Calculated properties

Within SevenNet-l3i5 (machine-learned potential), NbRu3 (P63/mmc) is found to have a V/N of 15 A^3/atom.

Hf3W3Ge2Si (P-62m) was studied in SCAN, where its density of states N(E) averaged over approximately EF ± 0.2 eV equals 0.905 states/eV per atom.

NiAuAl2 (R3m) was studied in EAM (force field) (remark: doubtful: it relaxed to a cell whose proportions differ from the given one's by over 8%), where its lowest ω_opt(Γ) (< 0 if imaginary) equals 64.11 cm⁻¹.

Within GGA-PBEsol, Lu2Ni2Te (P-6m2) is found to have a V/N of 20 A^3/atom.

Within GGA-PBEsol, YSc2Rh3 (P4/mmm) is found to have a lowest ω_opt(Γ) (< 0 if imaginary) of 81.71 cm⁻¹, an e-ph resistivity at room temperature (I ∥ ab) of 5.206 micro-ohm cm, an e-ph resistivity at room temperature (I ∥ c) of 6.388 micro-ohm cm, an electron-phonon coupling parameter of 0.096 and a mean free path le of conduction electrons at room temperature of 28.72 nm.

Within HSE, MgYCu4 (F-43m) is found to have a V/N of 16 A^3/atom.

B1 MgO (-2% strain applied along the [001] axis) was studied in rigid-ion Morse (force field), where its strain-induced change in total energy equals 3.124 meV atom⁻¹ and its uniaxial normal stress (compression negative) equals -5.434 GPa.

Within PBEsol on HSE06 bands + spin-orbit coupling, GeSi2 (I-4m2) (+2.4% strain applied along the [001] axis) is found to have an isotropically averaged hole mobility (T = 300 K) of 3815 cm2/V·s, a hole mobility parallel to the applied stress at room temperature of 3374 cm2/V·s and a 300 K mobility of holes averaged over directions perpendicular to the stress of 4035 cm2/V·s.